Simulation summary

In₄S₂Se₃Te (Pm, No. 6) (at 3 GPa) was studied in r2SCAN+D3(BJ), where its energy at which optical absorption first reaches 10 per micrometre equals 2.121 eV, its reflectance (589 nm) equals 31.77 %, its refractive index at a wavelength of 589 nm equals 3.519, its extinction coefficient κ (λ = 589 nm) equals 0.458, its refractive index at a wavelength of 193 nm equals 1.932 and its extinction coefficient κ (λ = 193 nm) equals 2.070. Hf₂PtS₆ (R3̄, No. 148) (at 2 GPa) was studied in rev-vdW-DF2, where its energy at which optical absorption first reaches 10 per micrometre equals 1.448 eV, its reflectance (589 nm) equals 38.10 %, its refractive index at a wavelength of 193 nm equals 2.150 and its extinction coefficient κ (λ = 193 nm) equals 1.701.